Calculated properties

Compound, Space group, Case, Theory, Remark, Result
"fluorinated monoclinic HfO2(-111), with 18.3 F per nm²", -, "reaction Hf(NMe3)* + NMe3(g) → Hf(NMe3)2* at a top Hf atom (originally bonded to 6 F; already out on the surface, 6.3 Å from its lattice site), in a rebuilt form of the surface, 1.31 nm² cell", HSE06-D3(BJ)//r2SCAN+rVV10, "not checked against measurements; includes a rearrangement of the surface; the surface has many rebuilt forms, and lower ones may exist; the surface is metastable, as it has a lower form", energy change on ligand uptake -1.27 eV
Al1 N1, #186, "ordered alloy with Zn substituting for 1 of 8 Al atoms, wurtzite structure, neutral Al7ZnN8 cell of symmetry P3m1", r²SCAN, good to about 1 Å³, misfit volume per Zn solute atom with respect to the pure host 3.5 Å³
tetragonal PbZr₀.₅Ti₀.₅O₃(001) thin film (space group P4mm) with palladium (001) top and bottom electrodes shorted together, -, "16 cation planes thick, ending in (Zr,Ti)O2 below and PbO above, ordered alloy, fcc Pd strained to fit the film, single domain", TASK on r2SCAN+rVV10 geometries, "not checked against measurements; sensitive to the k-mesh; sensitive to spin; an interface reacted; such voltages were far off in lab checks, mostly with the wrong sign", "built-in potential difference at zero D field (electron SBH, top minus bottom) 0.81 V"
amorphous phase of In-Ga-Zn-O with 1:3:6 cation stoichiometry, -, "Zn atom (bonded to 4 O; 3.14 Å from the defect) at interstitial H (charge -1; as a hydroxyl; nearest metals Ga at 2.5 Å, Zn at 2.5 Å, In at 3.0 Å, In at 3.0 Å and Ga at 3.0 Å)", r²SCAN, "such values missed their lab check; a learned potential made the glass; it may ionize in a larger cell; metals trap two of the electrons, and in HSE06 such forms are almost never as stable as charge +1", nuclear quadrupole coupling constant C_Q of ⁶⁷Zn 12.8 MHz; asymmetry parameter of the nuclear quadrupole interaction 0.80
freestanding polar orthorhombic (Pmn2_1) HfO₂ (011) slab with 5 cation layers, -, "indexed on a 3.4 × 5.1 × 3.8 Å cell, at -1.5% biaxial strain, bare, faces named by its polarization as cut", r2SCAN+rVV10, "not checked against measurements; the film left that phase as it relaxed, and what it became depends on the search; the k-mesh can miss a band edge", ionization potential of the positively poled surface 7.01 eV; ionisation potential at the negatively polarised face 7.01 eV; EA (positive polar face) 2.56 eV; electron affinity of the negative polar surface 2.56 eV; calculated band-gap energy (counting any surface states) 4.45 eV
amorphous phase of In-Ga-Zn-O with 3:1:2 cation stoichiometry, -, "O atom (bonded to 2 In and 1 Zn; 2.14 Å from the defect) at interstitial H (charge -1; as a hydroxyl; nearest metals Zn at 2.6 Å, In at 2.8 Å, Ga at 2.8 Å, In at 2.8 Å and Zn at 2.9 Å)", r²SCAN, "not checked against measurements; a learned potential made the glass; it may ionize in a larger cell; metals trap two of the electrons, and in HSE06 such forms are almost never as stable as charge +1; without the cell's charged background, about 0.2 eV higher per unit of positive charge; with the core hole its sign may differ", "initial-state O 1s core-level binding energy shift relative to the O average in the defect-free film -0.37 eV; O 1s binding energy shift in the initial-state approximation, relative to the same atom without the defect 0.14 eV"
Ni1 Si1, #62, "complex of substitutional Pt_Ni with off-centre C_Ni, MnP type structure, 96-site supercell", RPBE on rescaled r2SCAN geometries, "not checked against measurements; may include binding to the vacancy beside C; the interaction reaches far, so further shells and periodic images may matter; only an order of magnitude, with no vibrational entropy", log10 of the equilibrium association constant K = [XY]/([X][Y]) in dilute solution at 100 °C (pair and free-solute concentrations per host atom) 3.8; log10 of the equilibrium association constant K = [XY]/([X][Y]) in dilute solution at 400 °C (pair and free-solute concentrations per host atom) 2.3
amorphous phase of In-Ga-Zn-O with 3:1:1 cation stoichiometry, -, "O atom (bonded to 2 In, 1 Ga and 1 Zn; 2.38 Å from the defect) at an O vacancy with one H 2.8 Å away (charge -1; as H on metal; the missing O was bonded to 3 In; the metals nearest to the vacant site are In at 1.6 Å, In at 1.8 Å, In at 2.3 Å, In at 3.2 Å and Ga at 3.6 Å)", LAK on r2SCAN geometries, "such values missed their lab check; a learned potential made the glass; it may ionize in a larger cell; metals trap two of the electrons, and in HSE06 such forms are almost never as stable as charge +1", ¹⁷O C_Q -2.41 MHz